CuAu-I ordered InGaAs2, sulfur incorporated on the arsenic sublattice neighboring interstitial hydrogen, In and Ga in alternate (001) planes (the real alloy is mostly random), charge 0, Cs symmetry, local vibrational mode: the 4th highest of 5 by r2SCAN meta-GGA => isotopic shift of the harmonic frequency on replacing the defect's ³²S with ³⁴S -6.2 cm⁻¹
polar orthorhombic hafnium dioxide (Pca21), silicon incorporated on the hafnium sublattice neighboring an oxygen vacancy defect, charge +2, at a 3-fold site of O, C1 symmetry, local vibrational mode: the 2nd highest of 2, mainly a stretch of O-Si by r2SCAN meta-GGA (remark: its lab check passed, but had no case like this; the structure may be metastable in r2SCAN; may lie within the host's longitudinal optical band) => Δω_harm (²⁸Si→³⁰Si at defect Si) -8.3 cm⁻¹, change in harmonic vibrational frequency on ¹⁸O labelling of one ¹⁶O lying 1.67 Å from the Si of the defect -14.8 cm⁻¹
GaN (gallium(III) nitride), sodium incorporated on the gallium sublattice, charge -2, C3v symmetry, local vibrational mode: the 7th highest of 7, mainly a stretch of N-Na, in a phonon gap by r2SCAN meta-GGA (remark: its lab check passed, but had no case like this) => harmonic ¹⁴N → ¹⁵N isotope shift for an N atom 2.20 Å from the defect Na atom -11.1 cm⁻¹
2H-WSe2 (P63/mmc), O on Se's site next to interstitial H, 2H polytype, at the measured lattice, charge 0, C3v symmetry, local vibrational mode: the highest of 4, mainly a stretch of O-H by r2SCAN meta-GGA (remark: a nearby empty level may soften the modes too much) => change in harmonic wavenumber upon deuteration at the defect's H site -898.5 cm⁻¹, ratio of harmonic wavenumbers before and after replacing the H atom in the defect with deuterium 1.372, change in harmonic vibrational frequency upon ¹⁸O labeling of the ¹⁶O atom of the defect -11.2 cm⁻¹
alpha-aluminium oxide, carbon incorporated on the aluminum sublattice neighboring carbon incorporated on the aluminum sublattice, charge -2, Ci symmetry, local vibrational mode: the highest of 5, shared by the defect's C and C by r2SCAN meta-GGA (remark: its lab check passed, but had no case like this) => change in harmonic wavenumber when both of the defect's carbon-12 atoms are replaced by carbon-13 -71.7 cm⁻¹
α-quartz germanium oxide (P3121), oxygen vacancy defect neighboring interstitial hydrogen, charge +1, C1 symmetry, local vibrational mode: the 2nd highest of 4, a bend or wag of H across its bond to O by r2SCAN meta-GGA => change in harmonic vibrational frequency on ¹⁸O labelling of one ¹⁶O lying 1.00 Å from the H of the defect -4.9 cm⁻¹
AlAs (aluminum arsenide), interstitial hydrogen neighboring interstitial hydrogen, charge 0, nearly D2d symmetry, local vibrational mode: the 2nd highest of 3, mainly a rattling of the whole H2 molecule, 2-fold degenerate by r2SCAN meta-GGA => deuterium isotope shift of the vibrational frequency in the harmonic approximation (both defect H atoms replaced by D) -200.9 cm⁻¹, H/D wavenumber ratio in the harmonic approximation on deuteration of both of the defect's hydrogen atoms 1.401
InP (indium(III) phosphide), magnesium incorporated on the indium sublattice neighboring silicon incorporated on the indium sublattice, charge 0, Cs symmetry, local vibrational mode: the 4th highest of 12 found about its light atoms by r2SCAN meta-GGA (remark: further local modes may be missing) => Δω_harm (²⁴Mg → ²⁶Mg at the defect Mg) -5.7 cm⁻¹